Simulation summary

AlNi8 (No. 139) | HSE | computed E_gap 0.00 eV
CuEuOSe (1 0 0) surface (No. 129), thickness t = 3.9 Å | r²SCAN | workfunction 5.07 eV
Mo6Ta5Zr (0 0 1) surface (No. 71), thickness t = 6.8 Å | HSE | workfunction 4.85 eV
Cu2ZnSiS2Se2 (P1) | PET-MAD-S 1.6+D3(BJ) (machine-learned potential) | atomic volume 19.1 Å³/atom
Bi3Ca5 (No. 193) | r²SCAN+SOC | density of electronic states g(E) within roughly 0.4 eV on either side of the Fermi level 0.279 states/eV per atom
Pd2AuSnSb (P3m1), neutral Sb vacancy, 30-atom cell | HSE | density of electronic states g(E) within roughly 0.4 eV on either side of the Fermi level 0.282 states/eV per atom
Al5InAs3Sb3 (No. 156), Si substituting for In, 1 of 4 replaced | N12 | substitution energy E_sub 1.08 eV
Bi5Ba8Se (No. 82), neutral Bi vacancy (site 1 of 2), periodic cell with 28 atoms | r²SCAN | mean outward relaxation of the nearest neighbours around the defect 0.134 Å | largest displacement magnitude among host-lattice atoms 0.195 Å
CuGePSe (No. 160), neutral Ge vacancy, periodic cell with 28 atoms | r²SCAN | density of electronic states g(E) within roughly 0.4 eV on either side of the Fermi level 0.381 states/eV per atom
RhMg2Ca8, film, in (001) orientation,, ≈13-Å-thick layer with the outermost Ca substituted by Sr, indices in the ordered crystal's lattice basis | GGA-PBEsol | average nearest-neighbor distance 3.083 Å | geometric thickness (center to center of the outermost atoms) 12.38 Å | nearest-neighbour distance from a substitution site to the rest of the slab 2.918 Å
Bi4Sb2SeTe8 (No. 156), neutral Se antisite on the Te site (site 6 of 8), periodic cell with 45 atoms | CAM-B3LYP | computed maximum gap around the Fermi energy 2.693 eV | computed HOMO-LUMO gap 2.693 eV
Al4InP3Sb2 (11-20) surface (No. 160), thickness t = 8.2 Å | HSE | valence band maximum below the vacuum level 5.52 eV